Simulation summary

crystal; case; functional; remark; result
surface reaction between AlH3Cl* and RuCl3* giving RuHCl3* and AlH2Cl* on ruthenium (0001); -; r2SCAN+rVV10//rev-vdW-DF2; this method puts whole depositions too far uphill; reaction energy with each species adsorbed separately -0.29 eV
amorphous In-Ga-Zn oxide (In:Ga:Zn = 1:4:1); "O atom (neighbours Ga at 1.84 Å (which has 3 O), Ga at 1.84 Å (4 O), Ga at 2.06 Å (5 O); 2.89 Å from the defect) at an O vacancy (charge +1; the missing O was bonded to 1 In and 2 Ga; nearest metals Ga at 1.5 Å, Ga at 1.8 Å, In at 2.2 Å, Ga at 3.4 Å and In at 3.4 Å)"; LAK on r2SCAN geometries; "not checked against measurements; a learned potential made the glass; this form is never the stable one in HSE06"; "isotropic ¹⁷O hyperfine constant a_iso -50.0 MHz; smallest-magnitude principal value of the ¹⁷O hyperfine tensor -40.5 MHz; principal value of A(¹⁷O) with the second-largest magnitude -40.8 MHz; largest-magnitude principal component of the oxygen-17 hyperfine interaction -68.7 MHz"
amorphous In-Ga-Zn oxide (In:Ga:Zn = 5:1:6); "O atom (neighbours Zn at 1.95 Å (which has 3 O), Zn at 2.15 Å (4 O), In at 2.18 Å (6 O), Zn at 2.20 Å (4 O); 2.6 Å from the defect) at an O vacancy holding one H (charge 0; as H on metal; the missing O was bonded to 2 In and 2 Zn; nearest metals Zn at 1.9 Å, Zn at 2.1 Å, In at 2.1 Å, In at 2.3 Å and In at 3.7 Å)"; HSE06 on r2SCAN geometries; "not checked against measurements; a learned potential made the glass; this form is never the stable one in HSE06"; "isotropic ¹⁷O hyperfine constant a_iso -23.7 MHz; smallest-magnitude principal value of the ¹⁷O hyperfine tensor -10.9 MHz; principal value of A(¹⁷O) with the second-largest magnitude -11.0 MHz; largest-magnitude principal component of the oxygen-17 hyperfine interaction -49.2 MHz"
dissociative ionization of gaseous HfClBr2 into HfClBr + Br⁺ + 2 e⁻ by electron impact; -; r2SCAN-D4//ωB97X-D3(BJ); not checked against measurements; thermochemical threshold at 0 K 16.56 eV
amorphous In-Ga-Zn oxide (In:Ga:Zn = 1:3:6); "O atom (neighbours Zn at 1.88 Å (which has 4 O), Zn at 1.99 Å (4 O), Zn at 2.03 Å (4 O), Zn at 2.09 Å (4 O); 3.8 Å from the defect) at an O vacancy (charge 0; the missing O was bonded to 2 Ga and 2 Zn; nearest metals Ga at 1.4 Å, Ga at 1.6 Å, Zn at 2.1 Å, Zn at 2.5 Å and Zn at 3.3 Å), 1 eV broadening, energy scale calibrated to ZnO's measured peak"; r2SCAN with half a core hole; "such values missed their lab check; a learned potential made the glass"; "E_onset (O K-edge, σ = 0.25 Mb) 531.87 eV; absorption-weighted mean photon energy ⟨E⟩ at the O K edge from 528 to 548 eV 538.84 eV; oxygen K-edge absorption peak energy (1st of 2 peaks) 536.8 eV; energy of the 2nd of 2 maxima in the oxygen K-edge X-ray absorption spectrum 542.1 eV"
Sn on Ga's site with added H near the interface of amorphous HfO2 on amorphous InGaZnO4; 6.2 Å into the amorphous InGaZnO4 from interface 1; HISS; "one site in one model; shallow levels aren't counted"; q for E_VBM ≤ E_F ≤ E_CBM in a-InGaZnO4 2 e
monoclinic HfO2; C_O-Y_Hf, charge +3, at a 3-fold site of O, C1 symmetry; DFT (r2SCAN); -; "average C–O bond length over 2 bonds to the defect C 1.290 Å; net integrated spin magnetization 0 μB"
W(CO)6 on Si0.5Ge0.5(100) where every dimer has OH on its Si atom and H on its Ge atom, these alternating sides along the row; coverage 0.82 per nm², intact; ωB97M-V//r2SCAN+rVV10; "not checked against measurements; one random arrangement of the alloy"; adsorbate binding energy E_b (more negative = stronger binding) -0.70 eV